B2 OsSi, r2SCAN structure; r2SCAN+SOC; average carrier speed at the Fermi level 10.4 ×10⁵ m/s
Mo₃Ni₂N in #213, r2SCAN structure; DFT-r2SCAN; average carrier speed at the Fermi level 1.91 ×10⁵ m/s
CaGa in #63, r2SCAN structure, axes a < c < b; r2SCAN+SOC (remark: the lattice has imaginary phonons at 295 K in one or more functionals); average carrier speed at the Fermi level 6.52 ×10⁵ m/s
YCoSi2 in Cmcm, r2SCAN structure, axes c < a < b; DFT-HSE06; average carrier speed at the Fermi level 7.21 ×10⁵ m/s
Pt₃Al in #127, r2SCAN structure; DFT-HSE06; average carrier speed at the Fermi level 5.15 ×10⁵ m/s
NaTl in #227, r2SCAN structure; LAK (remark: the lattice has imaginary phonons at 295 K in one or more functionals); average carrier speed at the Fermi level 7.75 ×10⁵ m/s
Sc₅Pd₄Si₆ in #71, r2SCAN structure, axes a < b < c; DFT-PBEsol; average carrier speed at the Fermi level 3.39 ×10⁵ m/s
LaIrSi₃ in #107, r2SCAN structure; DFT-r2SCAN; average carrier speed at the Fermi level 6.46 ×10⁵ m/s
LuNiP in #194, r2SCAN structure; LAK; average carrier speed at the Fermi level 5.25 ×10⁵ m/s
L12 ScRh₃, r2SCAN structure; LAK; average carrier speed at the Fermi level 5.66 ×10⁵ m/s
HfNiP in #62, r2SCAN structure, axes b < a < c; r2SCAN+SOC; average carrier speed at the Fermi level 3.07 ×10⁵ m/s
LiMo6S8 in R-3, r2SCAN structure; r2SCAN+SOC; average carrier speed at the Fermi level 2.14 ×10⁵ m/s
HfB₁₂ in #225, r2SCAN structure; DFT-HSE06; average carrier speed at the Fermi level 13.3 ×10⁵ m/s
Sc₅Re₂C₇ in #65, r2SCAN structure, axes c < a < b; LAK; average carrier speed at the Fermi level 5.19 ×10⁵ m/s
gamma-TiCu in #129, r2SCAN structure; DFT-PBEsol; average carrier speed at the Fermi level 4.14 ×10⁵ m/s
ThCr2Si2-type BaRh2As2 in I4/mmm, r2SCAN structure; DFT-HSE06; average carrier speed at the Fermi level 6.51 ×10⁵ m/s
C14 Laves phase KAu₂, r2SCAN structure; DFT-PBEsol; average carrier speed at the Fermi level 9.26 ×10⁵ m/s
Li₄Sr₃Sb₄ in #71, r2SCAN structure, axes a < b < c; DFT-PBEsol (remark: without dispersion, so weakly bound layers or chains may lie too far apart); average carrier speed at the Fermi level 3.93 ×10⁵ m/s
Mg₄Ir₇As₆ in #229, r2SCAN structure; r2SCAN+SOC; average carrier speed at the Fermi level 3.64 ×10⁵ m/s
Na3AgIn2 in Fd-3m, r2SCAN structure; LAK; average carrier speed at the Fermi level 4.20 ×10⁵ m/s
W₃CoB₃ in #63, r2SCAN structure, axes a < b < c; DFT-PBEsol; average carrier speed at the Fermi level 3.46 ×10⁵ m/s
TlMo₆S₈ in #148, r2SCAN structure; r2SCAN+SOC; average carrier speed at the Fermi level 1.50 ×10⁵ m/s
Hf3Sb in I-4, r2SCAN structure; LAK; average carrier speed at the Fermi level 2.08 ×10⁵ m/s
Zr₇P₄ in #12, r2SCAN structure, axes b < c < a; LAK; average carrier speed at the Fermi level 2.73 ×10⁵ m/s
LaPdP in #194, r2SCAN structure; DFT-HSE06; average carrier speed at the Fermi level 5.11 ×10⁵ m/s
CaCd₂ in #74, r2SCAN structure, axes a < b < c; DFT-HSE06; average carrier speed at the Fermi level 8.20 ×10⁵ m/s
Y₄C₅ in #55, r2SCAN structure, axes c < a < b; LAK; average carrier speed at the Fermi level 4.80 ×10⁵ m/s
ZrAu₄ in #62, r2SCAN structure, axes b < a < c; LAK; average carrier speed at the Fermi level 5.47 ×10⁵ m/s
Li₂CuSn in #216, r2SCAN structure; LAK; average carrier speed at the Fermi level 10.8 ×10⁵ m/s
YGaI in #164, r2SCAN structure; r2SCAN+SOC (remark: without dispersion, so weakly bound layers or chains may lie too far apart); average carrier speed at the Fermi level 2.75 ×10⁵ m/s
LuPt₂Si₂ in #139, r2SCAN structure; DFT-r2SCAN; average carrier speed at the Fermi level 6.17 ×10⁵ m/s
LaIn₃ in #221, r2SCAN structure; LAK; average carrier speed at the Fermi level 8.99 ×10⁵ m/s